C7H5NO5 (P-1, no. 2), (001) plane strained biaxially by +1.5% | N12 | electron effective mass m* 4.06 mₑ
GeBr4 (germanium(IV) bromide) (I-42m, no. 121), under 1.5 GPa pressure | DFT (LDA) | electron effective mass m* 0.59 mₑ